## Ru(0001)/Ti(0001) coincidence interface with a solute Ni atom, one solute atom per 1.01 nm², matched at 16:13 surface cells, rotated by 13.9°, Ti strained by 2.2% and 2.2%
DFT (r2SCAN) results
remark: not checked against measurements; an idealized interface, with no sites tried inside the Ti; the conductor would break within itself first
solute energy on the Ti cleavage surface minus that on a substitutional site in bulk Ru (negative means segregation): -0.25 eV